First-principles data

compound	system	method	remark	stable charge across the gap of In0.5Ga0.5As [e]
Ga dangling bond (backed by two As and one O) with added NH2 near the interface of Al2O3 on cation-terminated In0.5Ga0.5As(001)	0.4 Å into the In0.5Ga0.5As from interface 1, the upper cation-terminated (001) face of In0.5Ga0.5As against Al2O3	HISS	one site in one model; shallow levels aren't counted; a lower structure may be missing	0.00